Q: What does HSE06 give for a neutral Cu-on-Ir antisite defect (next to 12 Ir) in CuIr$_{3}$ (space group P4/mmm) (32-atom cell, Cu-rich) (remark: doubtful: it includes the strain energy of another functional's geometry)?
A: The formation energy E$_{f}$ is 1.2 eV.

Q: What does SevenNet-0 (machine-learned potential) give for a neutral Y interstitial in Mo$_{2}$YSi$_{2}$C (space group P4/mmm) (48-atom cell, from the pure elements)?
A: The formation energy E$_{f}$ is 2.8 eV.

Q: What does LDA give for a neutral In-on-As antisite defect (site 7 of 7) in Al$_{5}$In$_{2}$As$_{7}$ (space group Cm) (42-atom cell, from the pure elements) (remark: doubtful: it includes the strain energy of another functional's geometry)?
A: The formation energy E$_{f}$ is 3.0 eV.

Q: What does PET-OMat-S (machine-learned potential) give for a neutral Ni-site vacancy in Ni$_{4}$YbP$_{2}$ (space group P4$_{2}$/mnm) (28-atom cell, from the pure elements)?
A: The formation energy E$_{f}$ is 1.3 eV.

Task: estimate the PBEsol result for a neutral Cu-on-Rh antisite defect (4-fold site) in CuRh$_{5}$Sc$_{2}$B$_{2}$ (space group P4/mbm) (40-atom cell, from the pure elements).
Answer: formation energy E$_{f}$ 1.1 eV

Q: What does LDA give for a neutral Pd-on-Ni antisite defect in NiPdScMg (space group F$\bar{4}$3m) (32-atom cell, from the pure elements) (remark: doubtful: it includes the strain energy of another functional's geometry)?
A: The formation energy E$_{f}$ is -1.1 eV.

Task: estimate the PBEsol result for the Liᵢ⁰ defect in orthorhombic K₂ZnO₂ (space group Ibam) (30-atom supercell, referenced to the pure elements).
Answer: formation energy E$_{f}$ 1.3 eV

Task: estimate the MACE-MPA-0 (machine-learned potential) result for a neutral Co-site vacancy (6-fold site) in Al$_{5}$Co$_{2}$ (space group P6$_{3}$/mmc) (28-atom cell, Co-rich).
Answer: formation energy E$_{f}$ 1.8 eV

Task: estimate the vdW-DF2 result for a neutral Hf vacancy in Hf3S5Te (space group P31m) (54-atom cell, from the pure elements) (remark: doubtful: it includes the strain energy of another functional's geometry).
Answer: formation energy E$_{f}$ 5.9 eV

Q: What does PBEsol give for a neutral Zr vacancy in ZrTaNb2 (space group P4/mmm) (32-atom cell, from the pure elements)?
A: The formation energy E$_{f}$ is 2.7 eV.

Q: What does r2SCAN give for a neutral Cd interstitial in Cd$_{7}$Se$_{6}$Te (space group R3m) (42-atom cell, from the pure elements)?
A: The formation energy E$_{f}$ is 2.0 eV.

Task: estimate the r2SCAN result for a neutral As-site vacancy (site 4 of 6) in ordered In$_{0.25}$Al$_{0.75}$P$_{0.25}$As$_{0.75}$ (space group P3m1) (48-atom cell, from the pure elements).
Answer: formation energy E$_{f}$ 4.6 eV

Task: estimate the MACE-MPA-0 (machine-learned potential) result for a neutral Mn-site vacancy in AgAu$_{9}$Mn$_{2}$ (space group P4/mmm) (24-atom cell, from the pure elements) (remark: not the ground state).
Answer: formation energy E$_{f}$ 0.5 eV

Task: estimate the LDA result for a neutral Sn vacancy (next to 3 Ge and 1 Sn) in Sn3GeSi8 (space group P3m1) (48-atom cell, from the pure elements) (remark: doubtful: it includes the strain energy of another functional's geometry).
Answer: formation energy E$_{f}$ 2.4 eV

Q: What does PBEsol give for a neutral Sn vacancy in SnSi11 (space group C222) (48-atom cell, Si-rich)?
A: The formation energy E$_{f}$ is 3.6 eV.

Task: estimate the r2SCAN+rVV10 result for a neutral Al-on-Ca antisite in CaAgAl6 (space group P4/mmm) (32-atom cell, from the pure elements) (remark: doubtful: it includes the strain energy of another functional's geometry).
Answer: formation energy E$_{f}$ 2.9 eV

Q: What does PBEsol give for a neutral In-on-Au antisite defect in In$_{2}$AuTi (space group P4/mmm) (32-atom cell, from the pure elements)?
A: The formation energy E$_{f}$ is 0.6 eV.

Q: What does MACE-MPA-0 (machine-learned potential) give for a neutral C interstitial in BiRh$_{2}$Ba$_{3}$O$_{9}$ (space group P$\bar{3}$m1) (30-atom cell, from the pure elements)?
A: The formation energy E$_{f}$ is -1.3 eV.

Q: What does MACE-MPA-0 (machine-learned potential) give for a neutral Ti vacancy in Ti2Ru3Ga (space group P4/mmm) (24-atom cell, from the pure elements)?
A: The formation energy E$_{f}$ is 4.5 eV.

Q: What does HSE06 give for a neutral Sc-on-Zn antisite defect in ZnPtSc (space group Cmcm) (36-atom cell, from the pure elements) (remark: doubtful: it includes the strain energy of another functional's geometry)?
A: The formation energy E$_{f}$ is 0.2 eV.

Task: estimate the optB88-vdW result for a neutral Ni-on-Pt antisite defect (next to 3 In, 4 La, 1 Ni and 3 Pt) in In$_{2}$NiPt$_{3}$La$_{2}$ (space group P3m1) (32-atom cell, from the pure elements) (remark: doubtful: it includes the strain energy of another functional's geometry).
Answer: formation energy E$_{f}$ 1.3 eV

Q: What does HSE06 give for a neutral Ru-on-Pt antisite defect (next to 8 Al and 2 Cu) in Al$_{8}$CuPt$_{2}$Ru (space group P422) (24-atom cell, from the pure elements) (remark: doubtful: it includes the strain energy of another functional's geometry)?
A: The formation energy E$_{f}$ is 0.7 eV.

Task: estimate the HSE06 result for a neutral Xe interstitial in RbBeI3 (space group C2/m) (30-atom cell, from the pure elements) (remark: doubtful: it includes the strain energy of another functional's geometry).
Answer: formation energy E$_{f}$ 1.0 eV

Q: What does r2SCAN give for a neutral Zr-on-Ba antisite defect (site 2 of 2) in Ti$_{2}$ZrBa$_{3}$O$_{9}$ (space group P$\bar{3}$m1) (30-atom cell, from the pure elements) (remark: doubtful: the cell's symmetry or starting geometry may have kept it from a lower structure)?
A: The formation energy E$_{f}$ is 4.5 eV.

Q: What does PET-MAD-S 1.6 (machine-learned potential) give for a neutral Cu-site vacancy in Zn$_{3}$Cu$_{2}$Ca (space group P6/mmm) (36-atom cell, from the pure elements)?
A: The formation energy E$_{f}$ is 0.8 eV.

Q: What does LDA give for a neutral Sc-site vacancy in Sc$_{2}$AsTe (space group P6$_{3}$/mmc) (32-atom cell, from the pure elements) (remark: doubtful: it includes the strain energy of another functional's geometry)?
A: The formation energy E$_{f}$ is 3.1 eV.

Task: estimate the HSE06 result for a neutral Ga vacancy in MgRhGa (space group P31m) (27-atom cell, from the pure elements) (remark: doubtful: it includes the strain energy of another functional's geometry).
Answer: formation energy E$_{f}$ 1.8 eV

Q: What does OFR2 give for a neutral Sb-site vacancy in AuTi$_{4}$SbN$_{2}$ (space group P$\bar{6}$m2) (32-atom cell, from the pure elements) (remark: doubtful: it includes the strain energy of another functional's geometry)?
A: The formation energy E$_{f}$ is 0.5 eV.

Q: What does SevenNet-l3i5 (machine-learned potential) give for a neutral Se vacancy (site 7 of 8) in TiSn2PtSe8 (space group P3m1) (36-atom cell, from the pure elements) (remark: doubtful: it includes the strain energy of another functional's geometry)?
A: The formation energy E$_{f}$ is 0.8 eV.

Q: What does r2SCAN give for a neutral As-on-P antisite defect (site 2 of 2) in In$_{6}$P$_{2}$AsSb$_{3}$ (space group Pmm2) (24-atom cell, from the pure elements)?
A: The formation energy E$_{f}$ is -0.1 eV.

Q: What does r2SCAN+D3(BJ)-ATM give for a neutral Se vacancy (site 2 of 3) in TaSn4S7Se3 (space group P3m1) (45-atom cell, from the pure elements)?
A: The formation energy E$_{f}$ is 1.5 eV.

Q: What does MACE-MPA-0 (machine-learned potential) give for a neutral As-on-Ga antisite defect (site 1 of 3) in Al$_{4}$Ga$_{3}$P$_{4}$As$_{3}$ (space group R3m) (42-atom cell, from the pure elements)?
A: The formation energy E$_{f}$ is 2.0 eV.